compound, case, functional, remark, result
vacuum-separated ZrO2 (001) slab containing 6 cation planes and constructed from the non-centrosymmetric orthorhombic structure (space group Pca2_1), "polar along c, 1 N_O (positive face) and 1 F_O (negative face) per 27 Å² surface cell", HSE06 on r2SCAN+rVV10 geometries, not checked against measurements; the k-mesh can miss a band edge, bulk-based EA of the positively polarized surface 3.44 eV; bulk-referenced electron affinity (negative polarization face) 2.81 eV
gaseous CrCl2⁺, cation of: chromium dichloride, ωB97M-V//ωB97X-D3(BJ), -, multiplicity of the most stable spin state 4
alpha-GeSe, "C_i, each chemical potential set to the energy per atom of the pure element", HSE06, a lower state may be missing; not checked against measurements, "energy of defect formation with the Fermi level at the gap centre 3.48 eV; favoured charge state with the Fermi energy at the middle of the band gap -2 e; E_f(q = +2, E_F = E_VBM) 3.10 eV; E_f(q = +1, E_F = E_VBM) 3.39 eV; E_f(q = -2, E_F = E_VBM) 4.83 eV"
clean (100) surface of MgO following HF adsorption to a coverage of 11.4 molecules/nm², "removal of one surface atom as H2O(g), surface area of 1.41 nm² per cell", HSE06//r2SCAN+rVV10, "not checked against measurements; a rebuilt layer, which a real surface needn't reach; an upper bound", "minimum removal energy over the sites sampled, any ligands coming from the surface 3.64 eV"
gas-phase reaction between MoCl4 and SiH3 yielding MoCl3 and SiH3Cl by abstraction, -, r2SCAN-D4//ωB97X-D3(BJ), the same calculation in ωB97M-V missed its lab check on activation energies, "activation enthalpy ΔH‡ at 298 K (quartet pathway, relative to isolated reactants) -31.2 kJ mol⁻¹"
H-terminated Si(110) (apart from the reaction site), "band of the umbrella of GeH3 bonded to Si (one mode per cell) at the reacting site before the step GeH3* → GeH* + H2(g) (at two bonded surface atoms (Si-GeH3 and Si-H)), in-plane cell area of 1.3 nm²", rev-vdW-DF2, -, harmonic vibrational wavenumber ν̃ 757 cm^-1
the gas-phase dissociative electron attachment e⁻ + TeBr → Te⁻ + Br, -, B2GP-PLYP-D3(BJ)//ωB97X-D3(BJ), not checked against measurements, thermochemical threshold at 0 K 0.34 eV
isolated Ar⁰–Br⁰ atom pair, "lowest-lying state found, measured from the free-atom dissociation limit", scalar-relativistic PBE0, not checked against measurements, interatomic potential at 3 Å 0.039 eV